Calculated properties

* NaCl-type RaO: LDA+SOC calculated smallest direct gap 1.454 eV
* La₃Li₃Bi₄ (I4̄3d, No. 220): r²SCAN mass density 7.852 g/cc, ⟨dNN⟩ 2.921 Å, a-axis length 10.25 Å, mean distance d_avg of the 8 nearest atoms from the Li site 2.984 Å
* Y₂TeO₆ (I4̄2m, No. 121): LDA calculated smallest direct gap 2.547 eV
* TiTa₂NiAl₈ (Pmm2, No. 25): PBEsol electronic density of states near the Fermi level (within about 0.4 eV) 0.491 states/eV per atom